{"compound": "hexagonal NiFeAs", "space_group": "P-62m, hexagonal", "system": "uud state", "method": "PBEsol+SOC", "D(E) averaged from about 0.2 eV below to about 0.2 eV above E_F [states/eV per atom]": 0.789, "highest spin moment of any atom [μ_B]": 1.994, "largest single-atom μ_orb (magnitude) [μ_B]": 0.065, "ΔE vs. the FM-start solution [meV per Fe atom]": 24.31}
{"compound": "tetragonal CaC2", "space_group": "I4/mmm, tetragonal", "system": "biaxial ε_∥ = +4.5%, (001) plane", "method": "mBJ", "hole eff. mass (directional harmonic avg.) [m_0]": 1.229}
{"compound": "hexagonal Co7Pt", "space_group": "P-6m2, hexagonal", "method": "PBEsol+DMFT", "largest local d moment surviving at long times in the paramagnet [μ_B]": 0.883, "largest instantaneous d-shell magnetic moment [μ_B]": 1.660, "effective mass enhancement": 2.181}
{"compound": "tetragonal PdBi2BaO5", "space_group": "P4/mbm, tetragonal", "method": "Hartree-Fock", "calculated VBM–CBM gap [eV]": 9.7}
{"compound": "ZrRuSi", "space_group": "P-62m", "system": "+4.5% uniaxial strain along [11-20]", "method": "r²SCAN", "remark": "doubtful: the k-mesh, or the interpolation on it, may be too coarse", "R(589 nm) [%]": 52.90, "refractive index n (λ = 589 nm)": 4.159, "extinction coefficient κ (λ = 589 nm)": 2.951}
{"compound": "cubic Mn4MoTi", "space_group": "F-43m, cubic", "method": "MACE-MPA-0 (machine-learned potential)", "B_0 [GPa]": 190}
{"compound": "hexagonal SiGe", "space_group": "P-6m2, hexagonal", "system": "(10-10)-plane biaxial strain: +1.5%, cell clamped out of plane", "method": "PBEsol", "remark": "doubtful: the gap is so narrow that the bands may be inverted", "electron band mass [m_0]": 0.33}
{"compound": "Mg2Cd3S3Se2", "space_group": "Imm2", "system": "+1% uniaxial strain along [001], other dimensions held", "method": "PBEsol0", "calculated smallest direct gap [eV]": 2.858}
{"compound": "Sc4CSeS2", "space_group": "Cccm", "method": "HSE06", "calculated VBM–CBM gap [eV]": 0.0}
{"compound": "rhombohedral MoLa2MgO6", "space_group": "R-3, rhombohedral", "method": "PET-OMat-S (machine-learned potential)", "V/N [A^3/atom]": 13}
{"compound": "monoclinic CaClI", "space_group": "C2/m, monoclinic", "method": "PBEsol+D3(BJ)", "remark": "without LO-TO splitting", "highest phonon wavenumber at q = 0 (without LO–TO splitting) [cm⁻¹]": 253}
{"compound": "tetragonal AlIr4Ta3", "space_group": "P4/mmm, tetragonal", "method": "r²SCAN", "D(E) averaged from about 0.2 eV below to about 0.2 eV above E_F [states/eV per atom]": 0.571}
{"compound": "Hf2SnS4Te2", "space_group": "P3m1", "method": "HSE06+D3(BJ)", "D(E) averaged from about 0.2 eV below to about 0.2 eV above E_F [states/eV per atom]": 0.123}
{"compound": "TaSe2", "space_group": "Fmm2", "system": "+1% biaxial strain in the (010) plane", "method": "rVV10", "D(E) averaged from about 0.2 eV below to about 0.2 eV above E_F [states/eV per atom]": 0.873, "mean magnitude of the group velocity on the Fermi surface [10⁵ m/s]": 2.455, "strain-induced change in total energy [meV/atom]": 2.736, "average in-plane stress (tensile positive) [GPa]": 1.847}
{"compound": "Sr2SnGeP4", "space_group": "I-4", "method": "HSE06", "electron band mass [m_0]": 0.48}
{"compound": "cubic TaRb2Br6", "space_group": "Fm-3m, cubic", "method": "LDA", "D(E) averaged from about 0.2 eV below to about 0.2 eV above E_F [states/eV per atom]": 0.975}